First-principles data

trigonal Ga$_2$InSbAs$_2$ (P3m1, No. 156) / WC (remark: doubtful: it includes the strain energy of another functional's geometry) / E$_f$: -0.19 eV/atom
monoclinic NbTaP$_2$O$_{10}$ (Pm, No. 6) / PBEsol / E$_f$: -2.15 eV/atom
orthorhombic ordered GaP$_{0.5}$As$_{0.5}$ (Pmn2$_1$, No. 31) / PBEsol / E$_f$: -0.36 eV/atom
trigonal ordered CdS$_{0.5}$Se$_{0.5}$ (P3m1, No. 156) / PBEsol / E$_f$: -0.58 eV/atom
monoclinic Sn$_2$WZrS$_8$ (C2/m, No. 12) / LDA / E$_f$: -0.78 eV/atom
monoclinic Al$_2$GaAs$_3$ (Cm, No. 8), Cm order with 39% unlike pairs / PBEsol / E$_f$: -0.39 eV/atom
Na2Cr3BiO8 (R-3m) / PBE+U / E$_f$: -2.05 eV/atom
monoclinic ordered Sn$_{0.25}$Si$_{0.75}$ (C2, No. 5) / PBE / E$_f$: 0.25 eV/atom